the gas-phase dissociative electron attachment e⁻ + PMe2(OSiMe3) → PMe2 + OSiMe3⁻ was studied in PBE0-D3(BJ)//ωB97X-D3(BJ) (remark: not checked against measurements), where its thermodynamic energy threshold E_thr at 0 K equals 1.37 eV.
Within ωB97M-V//ωB97X-D3(BJ), the F⁻ + TiFCl⁺ ion-pair channel of gas-phase TiF₂Cl under electron impact (remark: not checked against measurements) is found to have a thermodynamic energy threshold E_thr at 0 K of 10.81 eV.
Within PBE0-D3(BJ)//ωB97X-D3(BJ), the gas-phase electron-impact dissociative ionization e + PH(NH₂) → P(NH₂)⁺ + H + 2e (remark: not checked against measurements; a structure keeps a stray imaginary mode) is found to have a thermodynamic energy threshold E_thr at 0 K of 10.73 eV.
Within r2SCAN-D4//ωB97X-D3(BJ), electron-impact cracking of Ca(O₂CH)₂ gas to Ca(O₂CH)⁺ + O₂CH + 2e⁻ (remark: not checked against measurements) is found to have a thermodynamic energy threshold E_thr at 0 K of 10.90 eV.
Within B2GP-PLYP-D3(BJ)//ωB97X-D3(BJ), the gas-phase dissociative electron attachment e⁻ + SiMe2(NEtMe) → SiMe2 + NEtMe⁻ (remark: not checked against measurements) is found to have a thermodynamic energy threshold E_thr at 0 K of 2.37 eV.
Within B2GP-PLYP-D3(BJ)//ωB97X-D3(BJ), electron-impact cracking of Mo(CO)₃(NH₃) gas to Mo(CO)₃⁺ + NH₃ + 2e⁻ (remark: not checked against measurements) is found to have a thermodynamic energy threshold E_thr at 0 K of 9.63 eV.
Within B2GP-PLYP-D3(BJ)//ωB97X-D3(BJ), Ge(OH)₂⁻ formation by electron attachment to gas-phase GeH(OH)₂ with loss of a neutral hydrogen atom (remark: not checked against measurements) is found to have a thermodynamic energy threshold E_thr at 0 K of 0.98 eV.
the gas-phase electron-impact dissociative ionization e + IrClBr₂ → IrBr₂⁺ + Cl + 2e was studied in r2SCAN-D4//ωB97X-D3(BJ) (remark: not checked against measurements; a ground state's spin is unsure), where its thermodynamic energy threshold E_thr at 0 K equals 12.18 eV.
the gas-phase dissociative ionization e⁻ + SiMe2(NMe2) → SiMe2 + NMe2⁺ + 2 e⁻ was studied in B2GP-PLYP-D3(BJ)//ωB97X-D3(BJ) (remark: not checked against measurements; a ground state's spin is unsure; the ion is taken intact, though it has a lower isomer), where its thermodynamic energy threshold E_thr at 0 K equals 11.77 eV.
the F⁻ + GeI⁺ ion-pair channel of gas-phase GeFI under electron impact was studied in r2SCAN-D4//ωB97X-D3(BJ) (remark: not checked against measurements), where its thermodynamic energy threshold E_thr at 0 K equals 9.28 eV.
Within PBE0-D3(BJ)//ωB97X-D3(BJ), gas-phase CF₃⁺ formation via e⁻ + C₃F₆ → C₂F₃ + CF₃⁺ + 2e⁻ (parent molecule: hexafluoropropene) is found to have a thermodynamic energy threshold E_thr at 0 K of 13.59 eV.
the gas-phase dissociative electron attachment e⁻ + TeH(NMe2) → TeH⁻ + NMe2 was studied in r2SCAN-D4//ωB97X-D3(BJ) (remark: not checked against measurements), where its thermodynamic energy threshold E_thr at 0 K equals -0.55 eV.